Simulation summary

compound & space group & functional & result \\
\hline
C$_6$H$_5$N$_3$O$_3$ & P2$_1$/c & r²SCAN+SOC & hole-band spin splitting 0.00 meV; α (VB spin splitting) 0.00 eV Å; conduction-band spin splitting Δ$_c$ 0.00 meV; spin-splitting strength α in the conduction band 0.00 eV Å \\
barium indium selenide BaIn$_2$Se$_4$ & I422 & r²SCAN+SOC & hole-band spin splitting 0.00 meV; α (VB spin splitting) 0.11 eV Å; conduction-band spin splitting Δ$_c$ 14 meV \\
C$_3$H$_{11}$AlOSi & C2/c & r²SCAN+SOC & hole-band spin splitting 0.00 meV; α (VB spin splitting) 0.00 eV Å; conduction-band spin splitting Δ$_c$ 0.00 meV; spin-splitting strength α in the conduction band 0.00 eV Å \\
GaPSe$_4$ & C2/c & r²SCAN+SOC & hole-band spin splitting 0.00 meV; α (VB spin splitting) 0.00 eV Å; conduction-band spin splitting Δ$_c$ 0.00 meV; spin-splitting strength α in the conduction band 0.00 eV Å \\
tetragonal Rb2KZn2F7 & I4/mmm & r²SCAN+SOC & hole-band spin splitting 0.00 meV; α (VB spin splitting) 0.00 eV Å; conduction-band spin splitting Δ$_c$ 0.00 meV; spin-splitting strength α in the conduction band 0.00 eV Å \\
C9H14O3 & P-1 & r²SCAN+SOC & hole-band spin splitting 0.00 meV; α (VB spin splitting) 0.00 eV Å; conduction-band spin splitting Δ$_c$ 0.00 meV; spin-splitting strength α in the conduction band 0.00 eV Å \\
MgSc2Se4 & I-42d & r²SCAN+SOC & hole-band spin splitting 9 meV; α (VB spin splitting) 0.24 eV Å; conduction-band spin splitting Δ$_c$ 0.00 meV \\
silver(I) selenide (Ag$_2$Se) & P4/nmm & r²SCAN+SOC & hole-band spin splitting 0.00 meV; α (VB spin splitting) 0.00 eV Å; conduction-band spin splitting Δ$_c$ 0.00 meV; spin-splitting strength α in the conduction band 0.00 eV Å \\
Ba$_3$Si$_2$P$_4$ & C2/c & r²SCAN+SOC & hole-band spin splitting 0.00 meV; α (VB spin splitting) 0.00 eV Å; conduction-band spin splitting Δ$_c$ 0.00 meV; spin-splitting strength α in the conduction band 0.00 eV Å \\
silver indium fluoride Ag$_3$InF$_6$ & P2$_1$/c & r²SCAN+SOC & hole-band spin splitting 0.00 meV; α (VB spin splitting) 0.00 eV Å; conduction-band spin splitting Δ$_c$ 0.00 meV; spin-splitting strength α in the conduction band 0.00 eV Å \\
C$_8$H$_5$FeNO$_2$S & P$\bar{1}$ & r²SCAN+SOC & hole-band spin splitting 0.00 meV; α (VB spin splitting) 0.00 eV Å; conduction-band spin splitting Δ$_c$ 0.00 meV; spin-splitting strength α in the conduction band 0.00 eV Å \\
Cs$_2$NaBP$_2$ & C2/m & r²SCAN+SOC & hole-band spin splitting 0.00 meV; α (VB spin splitting) 0.00 eV Å; conduction-band spin splitting Δ$_c$ 0.00 meV; spin-splitting strength α in the conduction band 0.00 eV Å \\
Ag$_2$In$_2$SiS$_6$ & Cc & r²SCAN+SOC & hole-band spin splitting 0.00 meV; conduction-band spin splitting Δ$_c$ 0.00 meV \\
cesium zinc gallium fluoride CsZnGaF$_6$ & Imma & r²SCAN+SOC & hole-band spin splitting 0.00 meV; α (VB spin splitting) 0.00 eV Å; conduction-band spin splitting Δ$_c$ 0.00 meV; spin-splitting strength α in the conduction band 0.00 eV Å \\
C$_8$H$_9$NO$_6$ & P$\bar{1}$ & r²SCAN+SOC & hole-band spin splitting 0.00 meV; α (VB spin splitting) 0.00 eV Å; conduction-band spin splitting Δ$_c$ 0.00 meV; spin-splitting strength α in the conduction band 0.00 eV Å \\
Ca5Te4Se & Immm & r²SCAN+SOC & hole-band spin splitting 0.00 meV; α (VB spin splitting) 0.00 eV Å; conduction-band spin splitting Δ$_c$ 0.00 meV; spin-splitting strength α in the conduction band 0.00 eV Å \\
KSeF5 & Pnma & r²SCAN+SOC & hole-band spin splitting 0.00 meV; α (VB spin splitting) 0.00 eV Å; conduction-band spin splitting Δ$_c$ 0.00 meV; spin-splitting strength α in the conduction band 0.00 eV Å \\
gallium vanadium oxide GaV$_3$O$_9$ & C2/c & r²SCAN+SOC & hole-band spin splitting 0.00 meV; α (VB spin splitting) 0.00 eV Å; conduction-band spin splitting Δ$_c$ 0.00 meV; spin-splitting strength α in the conduction band 0.00 eV Å \\
NaAg5Br6 & C2/m & r²SCAN+SOC & hole-band spin splitting 0.00 meV; α (VB spin splitting) 0.00 eV Å; conduction-band spin splitting Δ$_c$ 0.00 meV; spin-splitting strength α in the conduction band 0.00 eV Å \\
sodium strontium arsenide Na$_4$SrAs$_2$ & R$\bar{3}$m & r²SCAN+SOC & hole-band spin splitting 0.00 meV; α (VB spin splitting) 0.00 eV Å; conduction-band spin splitting Δ$_c$ 0.00 meV; spin-splitting strength α in the conduction band 0.00 eV Å \\
Li2Pd3O4 & Immm & r²SCAN+SOC & hole-band spin splitting 0.00 meV; α (VB spin splitting) 0.00 eV Å; conduction-band spin splitting Δ$_c$ 0.00 meV; spin-splitting strength α in the conduction band 0.00 eV Å \\
lithium mercury chloride Li$_2$HgCl$_4$ & P$\bar{4}$2m & r²SCAN+SOC & hole-band spin splitting 0.00 meV; conduction-band spin splitting Δ$_c$ 0.00 meV \\
lanthanum lutetium beryllium sulfide La$_3$LuBeS$_7$ & P6$_3$ & r²SCAN+SOC & hole-band spin splitting 28 meV; α (VB spin splitting) 0.34 eV Å; conduction-band spin splitting Δ$_c$ 0.00 meV \\
(NO$_2$)BF$_4$ & P2$_1$/c & r²SCAN+SOC & hole-band spin splitting 0.00 meV; α (VB spin splitting) 0.00 eV Å; conduction-band spin splitting Δ$_c$ 0.00 meV; spin-splitting strength α in the conduction band 0.00 eV Å \\